DFT results

According to PET-OMat-S+D3(BJ) (machine-learned potential), In3GaSe3S (R3m) (remark: without LO-TO splitting) has a highest zone-center phonon frequency of 266 cm⁻¹.
At the DFT-PBEsol level, CaBiSe3 (C2/m) (on the lattice of BaBiSe3) (remark: without LO-TO splitting) shows a highest zone-center phonon frequency of 203 cm⁻¹.